Calculated properties

According to LDA, cubic V-Mo compound V3Mo5 [Im-3m] has a bulk modulus of 265 GPa.
At the vdW-DF2 level, Pd3Cu [Pm-3m] shows a bulk modulus of 117 GPa.
At the PBEsol level, monoclinic Co-Cu-Ni compound CoCuNi2 [P2/m] shows a bulk modulus of 217 GPa.
At the PET-OMAD-S (machine-learned potential) level, monoclinic BeMg2CdTe4 (beryllium magnesium cadmium telluride) [Cm] shows a bulk modulus of 40 GPa.
According to PET-MAD-S 1.6 (machine-learned potential), cubic FrCsAgAlCl6 [F-43m] has a bulk modulus of 31 GPa.
At the PBEsol level, orthorhombic AlInGa2O4F4 [Amm2] shows a bulk modulus of 122 GPa.
According to PBEsol, tetragonal Sr3ZnN2O [P4/mmm] has a bulk modulus of 79 GPa.
According to Stillinger-Weber (force field), monoclinic Hg3ZnSe3Te [Pm] has a bulk modulus of 53 GPa.
According to r2SCAN, Li5InF8 [I-4m2] has a bulk modulus of 84 GPa.
According to PET-MAD-S 1.6 (machine-learned potential), orthorhombic Sc4As3Te [Cmmm] has a bulk modulus of 79 GPa.
According to PBEsol, cubic Zr-Pt-In compound ZrPt2In [Fm-3m] has a bulk modulus of 182 GPa.
According to SevenNet-l3i5 (machine-learned potential), tetragonal SrAgLiSi2 (strontium silver lithium silicide) [I-4m2] has a bulk modulus of 52 GPa.